Task: estimate the optB88-vdW//rev-vdW-DF2 result for the reaction MoP(PF3)* → Mo(PF3)* + P* on Mo/N-terminated β-Mo2N(001) (remark: this method puts whole depositions too far uphill).
Answer: reaction energy at infinite separation of the adsorbed species 0.14 eV

Q: What does HSE06 ΔSCF on r2SCAN+rVV10 geometries give for an I atom (bonded to 2 Ga of the surface) of reacted SiH2I2 (split into SiH2 (on O) and 2 × I (on Ga)) on bare β-Ga2O3(010) (coverage 0.73 per nm²) (remark: its lab check passed, but had no case like this; the surface is metastable, as it has a lower form; other products may be lower)?
A: The I 3d5/2 binding energy (referenced to the vacuum level of the adsorbate-free surface, calibrated to one measured line) is 626.19 eV.

Q: What does DFT (r2SCAN) give for an extra La atom in amorphous SnO2 (charge +3, mean over cells' lowest sites) (remark: this method missed its lab check; a learned potential made the glass)?
A: The shortest interatomic distance from La is 2.25 Å.

Task: estimate the r2SCAN+rVV10 result for an O atom (in C3H8AlO2; bonded to C and Al; accepting 2 H bonds from O) of the adsorbed product of the step O-AlMe(OiPr)* + H2O → O-Al(OH)(OiPr)* + CH4 (earlier: AlMe2(OiPr) monomer binds at O-H and loses Me as CH4) on hydroxyl-covered hexagonal La2O3(0001) bearing 10.0 OH groups per square nanometer (surface concentration Γ = 0.83 nm⁻²) (remark: one of several forms of this termination; the surface is metastable, as it has a lower form; the product may have lower forms).
Answer: d_O-C 1.43 Å, d_O-Al 1.77 Å, shortest H···acceptor distance among hydrogen bonds accepted from O 2.13 Å and vertical position with respect to the top non-H surface atom prior to adsorption 1.3 Å